Calculated properties

We ran PBE+D3(BJ) on Bi2SSeTe (R3m) ((0001) biaxial strain, ε = +1%) and found that its energy difference ΔE with respect to the unstrained lattice is 1.409 meV atom⁻¹ and its ⟨σ$_{∥}$⟩ (tension positive) is 0.787 GPa.

When rutile TiO2 (P42/mnm) (-1.5% biaxial strain in the (001) plane) is calculated with Buckingham (force field), the energy difference ΔE with respect to the unstrained lattice is 6.683 meV atom⁻¹ and the ⟨σ$_{∥}$⟩ (tension positive) is -7.202 GPa.

When LaAgO$_{2}$ (R$\bar{3}$m) (+2% uniaxial strain along [0001]) is calculated with DFT-LDA, the energy difference ΔE with respect to the unstrained lattice is 3.554 meV atom⁻¹ and the uniaxial stress (tension positive) is 3.061 GPa.

When strontium lanthanum gallate (I4mm) (+1.5% biaxial strain in the (110) plane) is calculated with PBE+D3, the energy difference ΔE with respect to the unstrained lattice is 4.685 meV atom⁻¹ and the ⟨σ$_{∥}$⟩ (tension positive) is 3.810 GPa.

We ran PET-OMat-S (machine-learned potential) on SnS2 (Fd-3m) (+1.5% biaxial strain in the (001) plane) and found that its energy difference ΔE with respect to the unstrained lattice is 2.141 meV atom⁻¹ and its ⟨σ$_{∥}$⟩ (tension positive) is 0.904 GPa.

When ordered Cs0.5Na0.5Cl (R-3m, No. 166) ((0001) biaxial strain, ε = -1.5%) is calculated with DFT-LDA, the energy difference ΔE with respect to the unstrained lattice is 1.136 meV atom⁻¹ and the ⟨σ$_{∥}$⟩ (tension positive) is -0.432 GPa.

When B2NP (R3m) (-1.6% biaxial strain in the (0001) plane) is calculated with PET-OMAD-S (machine-learned potential), the energy difference ΔE with respect to the unstrained lattice is 6.568 meV atom⁻¹ and the ⟨σ$_{∥}$⟩ (tension positive) is -7.758 GPa.

We ran GFN1-xTB (tight binding) on WMoSSe$_{3}$ (P3m1) (+1.6% uniaxial strain along [11-20]) and found that its energy difference ΔE with respect to the unstrained lattice is 2.201 meV atom⁻¹ and its uniaxial stress (tension positive) is 2.307 GPa.